First-principles data

| Crystal | Space group | Case | Functional | Remark | Result | measured |
|---|---|---|---|---|---|---|
| Sr-Al-Ga compound SrAl5Ga | P4mm | - | PBEsol | doubtful: the cell and its end members may not have kept one structure | energy of mixing from SrGa6 and SrAl6 in the P4/mmm structure -21.55 meV/atom | - |
| L10 VIr | P4/mmm | substitutional Ag on the Ir site, substituted fraction x = 1/16 | TM | - | density of states within about 0.4 eV of the Fermi level 0.962 states/eV per atom | - |
| CdZn3Se3Te | P3m1 | - | PET-OMat-S (machine-learned potential) | without LO-TO splitting | highest zone-center phonon 211 cm⁻¹ | - |
| Hf6NO | R-3 | neutral Hf-site vacancy, 32 atoms per supercell | optB88-vdW | - | density of states within about 0.4 eV of the Fermi level 0.648 states/eV per atom | - |
| In4Ga4As7Sb | Pm | substitutional Mg on the In site (site 4 of 4), substituted fraction x = 1/8 | PBEsol | - | substitution energy -0.14 eV | - |
| niobium molybdenum tungsten selenide (NbMoWSe6) | Cm | - | HSE03 | doubtful: it includes the strain energy of another functional's geometry | energy of mixing from NbMo2Se6 and NbW2Se6 in the Cm structure -1.301 meV/atom | - |
| Cr-Ni compound CrNi4 | I4/m | (101) surface plane, thickness t = 8.7 Å | PBEsol | - | surface energy 3.18 J/m² | - |
| MnSb2S4 | P-1 | substitutional Br on the S site (site 2 of 4), substituted fraction x = 1/16 | r²SCAN+rVV10 | not the ground state; doubtful: the moment doesn't fit the electron count, so bands are partly filled on this k-mesh | net spin moment of the cell 20.33 μB; largest spin moment on one atom 4.458 μB | - |
| platinum silicide (Pt2Si3) | P63/mmc | substitutional Bi on the Si site (6-fold site), Bi doping level: 16.7% | r²SCAN+SOC | - | density of states within about 0.4 eV of the Fermi level 0.343 states/eV per atom | - |
| BaMoSbO6 | P312 | neutral O self-interstitial, 27 atoms per supercell | rVV10 | - | density of states within about 0.4 eV of the Fermi level 0.108 states/eV per atom | - |
| lanthanum gold silicide (LaAuSi) | P-6m2 | (11-20) surface plane, thickness t = 10.8 Å | r²SCAN+D3(BJ) | - | density of states within about 0.2 eV of the Fermi level 0.592 states/eV per atom | - |
| cadmium oxide (CdO) | P63/m | (0001) surface plane, thickness t = 7.4 Å | r2SCAN | - | computed band gap 1.32 eV | bulk CdO (Fm-3m): optical gap = 2.5 eV (direct) |
| Sc-Zr-Ni compound ScZrNi2 | Fm-3m | (110) surface plane, thickness t = 11.1 Å | LDA+SOC | - | density of states within about 0.2 eV of the Fermi level 0.891 states/eV per atom | - |
| VTaCSe2 | P3m1 | sheet, 1-layer-thick film | rVV10 | - | formation energy -0.60 eV per atom | - |
| SnGeSi6 | Amm2 | substitutional In on the Ge site, substituted fraction x = 1/4 | LDA | doubtful | substitution energy 0.82 eV | - |
| W-Mo compound W5Mo | C2/m | (110) surface plane, thickness t = 9.0 Å | HSE06 | - | computed band gap 0.00 eV | - |
| Rh-Pd-In compound RhPd2In6 | P-3m1 | (11-20) surface plane, thickness t = 4.5 Å | HSE06 | doubtful: it includes the strain energy of another functional's geometry | surface energy 0.90 J/m² | - |
| fluorite PuO2 | - | substitutional P on the O site, P doping level: 12.5% | r2SCAN | - | net spin moment of the cell 15 μB; largest spin moment on one atom 3.600 μB | - |
| nickel tin antimonide (NiSnSb) | Pmn21 | - | PBEsol | - | density of states within about 0.4 eV of the Fermi level 0.369 states/eV per atom | - |
| Ta-Pd compound TaPd8 | I4/mmm | (100) surface plane, thickness t = 12.4 Å | PBEsol | - | work function 4.83 eV | - |
| SnSi4C2Ge3 | Cm | neutral C self-interstitial, 30-atom cell, chemical potentials of the pure elements | r2SCAN | - | formation energy 1.09 eV | - |
| Sc-Ir-Sn compound ScIrSn | P-62m | (10-10) surface plane, thickness t = 6.5 Å | PBEsol | - | work function 3.95 eV | - |
| AgCuF6 | R-3 | - | PBEsol | - | bulk modulus 25 GPa | - |
| Y4GeBi2Te | P2/m | neutral Bi-site vacancy (site 1 of 2), 32 atoms per supercell | PBEsol | - | density of states within about 0.4 eV of the Fermi level 0.308 states/eV per atom | - |
| tantalum molybdenum sulfide (TaMo4S10) | Cm | sheet, 1-layer-thick film | HSE06+D3(BJ) | - | density of states within about 0.2 eV of the Fermi level 0.138 states/eV per atom | - |
| Ga3Al5P5Sb3 | Pmm2 | substitutional B on the Al site (site 2 of 5), substituted fraction x = 1/10 | r²SCAN+rVV10 | - | substitution energy 1.81 eV | - |
| Mg-Hf-Pd compound MgHfPd2 | Fm-3m | substitutional Ti on the Hf site, substituted fraction x = 1/8 | r²SCAN+rVV10 | - | density of states within about 0.4 eV of the Fermi level 0.583 states/eV per atom | - |
| CuAu-type NbIr | - | substitutional Sb on the Ir site, substituted fraction x = 1/16 | LDA | doubtful: it includes the strain energy of another functional's geometry | substitution energy 0.72 eV | - |
| InSbSTe2 | Pm | - | HSE06+D3 | - | computed smallest direct gap 0.866 eV | - |
| CrGe | - | (10-10) film, about 12 Å thick, with Sn for the outermost Ge | PBEsol | - | density of states within about 0.2 eV of the Fermi level 0.935 states/eV per atom; spin polarisation near the Fermi level 3.11 %; largest spin moment on one atom 0.207 μB | - |
| Ti4AgIn3 | Fmmm | Al substituting for In (next to 4 Ag and 8 Ti), 1 in 12 | r2SCAN | - | substitution energy -0.16 eV | - |
| MgNbCo2 | - | (110) film, about 9 Å thick | PBEsol | - | density of states within about 0.2 eV of the Fermi level 0.604 states/eV per atom; largest spin moment on one atom 0.000 μB | - |